First-principles data

At the r2SCAN level, ScTi2InC (space group P4/mmm) shows an E_form of -0.70 eV/atom.